HSE06 run on PbCO₂Cl (C2/m), phosphorus atom occupying a carbon lattice site, 1 out of 8 finished: net spin magnetization integrated over the cell = 1 Bohr magnetons
LDA run on CsKPdH₂ (I4mm), neutral missing hydrogen atom (5-fold site), supercell of 25 atoms finished: net spin magnetization integrated over the cell = 1 Bohr magnetons, largest atomic spin magnetic moment = 0.036 Bohr magnetons